First-principles data

| Compound | Case | Theory | Remark | Result |
|---|---|---|---|---|
| reaction Ru(acac)2* + O* → Ru(acac)* + CH3C(O)2CHC(CH3)O* on Ru(10-15) | acac: acetylacetonate | harmonic transition-state theory on rev-vdW-DF2 | this method missed its lab check on barriers; a much lower path may exist | base-10 logarithm of the per-site forward rate constant in s⁻¹ at 200 °C and unit coverages -12.8; base-10 logarithm of the per-site forward rate constant in s⁻¹ at 300 °C and unit coverages -8.4; base-10 logarithm of the per-site forward rate constant in s⁻¹ at 400 °C and unit coverages -5.3; log10(k<sub>rev</sub>/s⁻¹) at 300 °C, per site at unit coverages -3.9 |
| reaction Mo(OH)* + H* → Mo* + H<sub>2</sub>O* on Mo(110) | - | harmonic transition-state theory on optB88-vdW//rev-vdW-DF2 | the same calculation in rev-vdW-DF2 missed its lab check on barriers; the saddle is only one stage's, and another may be higher; DFT didn't follow the whole path | base-10 logarithm of the per-site forward rate constant in s⁻¹ at 200 °C and unit coverages -1.6; base-10 logarithm of the per-site forward rate constant in s⁻¹ at 300 °C and unit coverages 1.0; base-10 logarithm of the per-site forward rate constant in s⁻¹ at 400 °C and unit coverages 2.9; log10(k<sub>rev</sub>/s⁻¹) at 300 °C, per site at unit coverages 10.2 |
| loss of one H atom from adsorbed N<sub>2</sub>H<sub>4</sub> to the Rh(111) surface, leaving NH<sub>2</sub>NH* and H*, at a CH<sub>2</sub>CHCH<sub>2</sub> precoverage of 2.0 per nm² | periodic surface cell of 1.01 square nanometres | harmonic transition-state theory on r²SCAN+rVV10//rev-vdW-DF2 | the same calculation in rev-vdW-DF2 missed its lab check on clean surfaces' barriers; the slab's lower magnetic state isn't used | log10 of the rate constant of the forward reaction in s⁻¹ at 200 °C 6.5; log10 of the rate constant of the forward reaction in s⁻¹ at 300 °C 7.5; log10 of the rate constant of the forward reaction in s⁻¹ at 400 °C 8.1; log10(k<sub>rev</sub>/s⁻¹) at 300 °C, per site at unit coverages 2.5 |
| HCHO* → CH<sub>2</sub>* + O* on Ir(211) | - | harmonic transition-state theory on RPBE//rev-vdW-DF2 | - | log10 of the rate constant of the forward reaction in s⁻¹ at 200 °C 4.2; log10 of the rate constant of the forward reaction in s⁻¹ at 300 °C 5.8; log10 of the rate constant of the forward reaction in s⁻¹ at 400 °C 7.0; log10(k<sub>rev</sub>/s⁻¹) at 300 °C, per site at unit coverages -0.5; log₁₀ of the surface reaction probability per collision from the gas phase at 300 °C -1.3 |